{"compound": "HfSiC2", "space_group": "P3m1", "method": "AM05", "remark": "doubtful", "hole mass (harmonic mean over directions) [m_e]": 1.314}
{"compound": "SnSiO4", "space_group": "P-421m", "system": "on the lattice of SnGeO4", "method": "optB88-vdW", "hole mass (harmonic mean over directions) [m_e]": 1.753}